At the WC level, Ca2AuGa [Fm-3m] shows a mean atomic volume of 23.3 A^3/atom.
At the OFR2 level, MgZn2Se3 [P31m] shows a mean atomic volume of 23.4 A^3/atom.
At the r2SCAN meta-GGA level, ZnCdS2 [Pmc21] shows a mean atomic volume of 22.3 A^3/atom.
According to MACE-MPA-0 (machine-learned potential), K$_{6}$O$_{2}$S [P$\bar{3}$1m] has a mean atomic volume of 31.3 A^3/atom.